{"formula": "monoclinic Cu2ZnSiTe2Se2", "sg": "C2, no. 5", "xc": "r2SCAN", "remark": "signs depend on the cell's orientation", "piezoelectric strain coefficient (d14) [pC/N]": 1.4, "piezoelectric strain coefficient (d16) [pC/N]": -1.0, "piezoelectric strain coefficient (d21) [pC/N]": -0.1, "piezoelectric strain coefficient (d22) [pC/N]": 0.2, "piezoelectric strain coefficient (d23) [pC/N]": 0.2, "piezoelectric strain coefficient (d25) [pC/N]": 1.6}
{"formula": "Li2Ga2GeS6", "sg": "Fdd2", "xc": "r2SCAN", "remark": "signs depend on the cell's orientation", "piezoelectric strain coefficient (d15) [pC/N]": 4.9, "piezoelectric strain coefficient (d24) [pC/N]": -20.2, "piezoelectric strain coefficient (d31) [pC/N]": 1.2, "piezoelectric strain coefficient (d32) [pC/N]": -1.8, "piezoelectric strain coefficient (d33) [pC/N]": 1.3}
{"formula": "triclinic MnGa2SeS3", "sg": "P1, no. 1", "xc": "r²SCAN and HSE06", "remark": "signs depend on the cell's orientation", "piezoelectric strain coefficient (d21) [pC/N]": 0.0, "piezoelectric strain coefficient (d22) [pC/N]": -0.4, "piezoelectric strain coefficient (d23) [pC/N]": 0.2, "piezoelectric strain coefficient (d24) [pC/N]": -0.1, "piezoelectric strain coefficient (d25) [pC/N]": 2.2, "piezoelectric strain coefficient (d26) [pC/N]": -0.4}
{"formula": "monoclinic KLaP4O12", "sg": "P21, no. 4", "xc": "r2SCAN", "remark": "signs depend on the cell's orientation", "piezoelectric strain coefficient (d14) [pC/N]": 4.5, "piezoelectric strain coefficient (d16) [pC/N]": -0.6, "piezoelectric strain coefficient (d21) [pC/N]": 2.2, "piezoelectric strain coefficient (d22) [pC/N]": 5.0, "piezoelectric strain coefficient (d23) [pC/N]": -2.4, "piezoelectric strain coefficient (d25) [pC/N]": 3.5}
{"formula": "tetragonal PtScTaO6", "sg": "P42nm, no. 102", "xc": "r2SCAN", "remark": "signs depend on the cell's orientation", "piezoelectric strain coefficient (d15) [pC/N]": -4.1, "piezoelectric strain coefficient (d31) [pC/N]": -1.7, "piezoelectric strain coefficient (d33) [pC/N]": 1.5}
{"formula": "monoclinic Al7BN8", "sg": "Cm, no. 8", "xc": "r2SCAN", "remark": "signs depend on the cell's orientation", "piezoelectric strain coefficient (d31) [pC/N]": 0.1, "piezoelectric strain coefficient (d32) [pC/N]": 1.4, "piezoelectric strain coefficient (d33) [pC/N]": -1.3, "piezoelectric strain coefficient (d35) [pC/N]": 0.5}
{"formula": "Zr2Ni2AlSb", "sg": "I-42d", "xc": "r2SCAN", "remark": "signs depend on the cell's orientation", "piezoelectric strain coefficient (d14) [pC/N]": -3.0, "piezoelectric strain coefficient (d36) [pC/N]": -2.7}
{"formula": "tetragonal Sr4SnSe5", "sg": "I4, no. 79", "xc": "r²SCAN+rVV10 and r²SCAN", "remark": "signs depend on the cell's orientation", "piezoelectric strain coefficient (d14) [pC/N]": 3.8, "piezoelectric strain coefficient (d15) [pC/N]": -5.8, "piezoelectric strain coefficient (d31) [pC/N]": -0.9, "piezoelectric strain coefficient (d33) [pC/N]": -2.5}
{"formula": "tetragonal AgHg2AlSe4", "sg": "I-42m, no. 121", "xc": "r²SCAN+rVV10 and r²SCAN", "remark": "signs depend on the cell's orientation", "piezoelectric strain coefficient (d14) [pC/N]": -32.2, "piezoelectric strain coefficient (d36) [pC/N]": -12.3}
{"formula": "wurtzite-derived orthorhombic ZnSnN2", "sg": "Pna21, no. 33", "xc": "r2SCAN", "remark": "signs depend on the cell's orientation", "piezoelectric strain coefficient (d15) [pC/N]": -6.0, "piezoelectric strain coefficient (d24) [pC/N]": -5.2, "piezoelectric strain coefficient (d31) [pC/N]": -2.4, "piezoelectric strain coefficient (d32) [pC/N]": -2.7, "piezoelectric strain coefficient (d33) [pC/N]": 5.0}
{"formula": "monoclinic BeGeAsP", "sg": "Cc, no. 9", "xc": "r2SCAN", "remark": "signs depend on the cell's orientation", "piezoelectric strain coefficient (d11) [pC/N]": -0.2, "piezoelectric strain coefficient (d12) [pC/N]": -0.2, "piezoelectric strain coefficient (d13) [pC/N]": -0.2, "piezoelectric strain coefficient (d15) [pC/N]": 1.9, "piezoelectric strain coefficient (d24) [pC/N]": -1.8, "piezoelectric strain coefficient (d26) [pC/N]": 0.3}
{"formula": "trigonal CdZn4Te5", "sg": "P3m1, no. 156", "xc": "r²SCAN+rVV10 and r²SCAN", "remark": "signs depend on the cell's orientation", "piezoelectric strain coefficient (d15) [pC/N]": -1.5, "piezoelectric strain coefficient (d22) [pC/N]": 1.2, "piezoelectric strain coefficient (d31) [pC/N]": -0.1, "piezoelectric strain coefficient (d33) [pC/N]": -0.6}